DFT results

According to r2SCAN broken-symmetry total energies, the NV defect (q = −1) in 3C-SiC with one Sn atom in a back position, strain components of 0%, 0% and +1%, and isotopic fractions of 2.1% carbon-13 and 2.2% silicon-29 has a singlet–triplet splitting E(singlet) − E(triplet) of 0.16 eV.
At the r2SCAN energies of spin-polarised determinants level, NV⁻ in diamond with back Ge at (−1.5, −1.5, 0)% strain shows a singlet–triplet splitting E(singlet) − E(triplet) of 0.22 eV.
According to r2SCAN broken-symmetry total energies, the NV defect in the −1 charge state with Ge in the cap position in zinc-blende SiC (1.3% ¹³C, 3.3% ²⁹Si) has a singlet–triplet splitting E(singlet) − E(triplet) of 0.18 eV.